First-principles data

IrI2(ads) on IrSi(011) (b < a < c setting) with outermost Si layer
functional: rev-vdW-DF2
shortest bond from adsorbate Ir to surface Si: 2.26 Å
shortest bond from adsorbate Ir to surface Ir: 2.66 Å
shortest bond from adsorbate I to surface Ir: 2.99 Å
longest Ir-I bond length within the adsorbate: 2.68 Å